Calculated properties

ScGa2AlN4 (P-4m2), neutral Sc vacancy, 32-atom cell, from the pure elements by PET-OMat-S (machine-learned potential) → defect formation energy 8.7 eV
TeAsCl, neutral Cl vacancy in a sheet, 36-atom cell by SCAN+rVV10 (remark: doubtful) → E_vac − E_VBM 5.7 eV
ordered In₀.₄Al₀.₆P (R3m), (11-20) surface plane, thickness t = 8.0 Å by optB88-vdW (remark: doubtful: it includes the strain energy of another functional's geometry) → surface energy γ 0.9 J m⁻²
Ca₂Zn₇Cu₅Ge₄ (Fmm2) by PET-OMat-S (machine-learned potential) → atomic volume 16 Å³ per atom